Compound	System	Method	Result
the second transition state in the aqueous cleavage of the Ga-O bond of Ga(OH)2(H2O)-OSn(OH)3 (a cluster model of an oxide of In, Ga, Zn or Sn, such as IGZO or ITO) by HF2⁻	3 further explicit waters, etchant at 1 mol/L, a path on which the metal first binds the new group; at this point: Ga-O breaks	ωB97M-V/SMD//B3LYP-D4	Wiberg bond index of the Ga–O bond to the leaving group 0.12; partial charge on the central Ga from IAO population analysis 1.37 e; IAO charge q(O) of the leaving atom -0.90 e
second intermediate in the aqueous cleavage of the Ga-O bond of Ga(OH)2(H2O)-OIn(OH)2(H2O) (a cluster model of an oxide of In, Ga, Zn or Sn, such as IGZO or ITO) by oxalic acid	3 further explicit waters, etchant at 1 mol/L, a path on which the metal first binds the new group; at this point: with the bond whole and a new group other than water on the metal	ωB97M-V/SMD//B3LYP-D4	Wiberg bond index of the Ga–O bond to the leaving group 0.28; partial charge on the central Ga from IAO population analysis 1.35 e; IAO charge q(O) of the leaving atom -0.66 e
first transition state in the aqueous cleavage of the Ga-O bond of Ga(OH)2(H2O)-OSn(OH)3 (a cluster model of an oxide of In, Ga, Zn or Sn, such as IGZO or ITO) by F⁻	3 further explicit waters, etchant at 1 mol/L, a path on which the metal first binds the new group; at this point: Ga-F forms and H transfer	ωB97M-V/SMD//B3LYP-D4	Wiberg bond index of the Ga–O bond to the leaving group 0.45; partial charge on the central Ga from IAO population analysis 1.33 e; IAO charge q(O) of the leaving atom -0.84 e; Wiberg bond index of the forming Ga–F bond 0.15
third transition state in the aqueous cleavage of the Ga-O bond of Ga(OH)2(H2O)-OSi(OH)3 (a cluster model of a silicate of Ga) by HCl	3 further explicit waters, etchant at 1 mol/L, its parts already together, a path on which the metal first binds the new group; at this point: Ga-O breaks	ωB97M-V/SMD//B3LYP-D4	Wiberg bond index of the Ga–O bond to the leaving group 0.08; partial charge on the central Ga from IAO population analysis 1.23 e; IAO charge q(O) of the leaving atom -0.88 e
intermediate in the aqueous cleavage of the Ga-O bond of Ga(OH)2(H2O)-OZn(OH)(H2O)2 (a cluster model of an oxide of In, Ga, Zn or Sn, such as IGZO or ITO) by H3PO4	3 further explicit waters, etchant at 1 mol/L, a path on which the metal first binds the new group; at this point: with the bond whole and a new group other than water on the metal	ωB97M-V/SMD//B3LYP-D4	Wiberg bond index of the Ga–O bond to the leaving group 0.57; partial charge on the central Ga from IAO population analysis 1.36 e; IAO charge q(O) of the leaving atom -0.98 e
first transition state in the aqueous cleavage of the Ga-O bond of Ga(OH)2(H2O)-OZn(OH)(H2O)2 (a cluster model of an oxide of In, Ga, Zn or Sn, such as IGZO or ITO) by F⁻	3 further explicit waters, etchant at 1 mol/L, a path on which the metal first binds the new group; at this point: Ga-F forms	ωB97M-V/SMD//B3LYP-D4	Wiberg bond index of the Ga–O bond to the leaving group 0.55; partial charge on the central Ga from IAO population analysis 1.30 e; IAO charge q(O) of the leaving atom -0.98 e; Wiberg bond index of the forming Ga–F bond 0.14
Ga-O scission intermediate (Ga₂O₃ model cluster: Ga(OH)F(H₂O)-OGa(OH)₂(H₂O), etchant: HCl, solvent: water)	3 further explicit waters, etchant at 1 mol/L, its parts already together, a path on which the metal first binds the new group; at this point: with the bond whole and a new group other than water on the metal	ωB97M-V/SMD//B3LYP-D4	Wiberg bond index of the Ga–O bond to the leaving group 0.51; partial charge on the central Ga from IAO population analysis 1.27 e; IAO charge q(O) of the leaving atom -0.84 e; Wiberg bond order (WBO) of the new gallium–chlorine bond 0.86
the first transition state in the aqueous cleavage of the Ga-O bond of GaF2(H2O)-OGa(OH)2(H2O) (a cluster model of Ga2O3) by HF with H3O⁺	3 further explicit waters, etchant at 1 mol/L, its parts already together, a path on which the metal first binds the new group; at this point: Ga-F forms and H transfer	ωB97M-V/SMD//B3LYP-D4	Wiberg bond index of the Ga–O bond to the leaving group 0.52; partial charge on the central Ga from IAO population analysis 1.50 e; IAO charge q(O) of the leaving atom -0.80 e; Wiberg bond index of the forming Ga–F bond 0.11
Ga-O scission intermediate (Ga₂O₃ model cluster: GaF₂(H₂O)-OGa(OH)₂(H₂O), etchant: HF, solvent: water)	3 further explicit waters, etchant at 1 mol/L, a path on which the metal first binds the new group; at this point: with the bond whole and a new group other than water on the metal	ωB97M-V/SMD//B3LYP-D4	Wiberg bond index of the Ga–O bond to the leaving group 0.46; partial charge on the central Ga from IAO population analysis 1.46 e; IAO charge q(O) of the leaving atom -0.81 e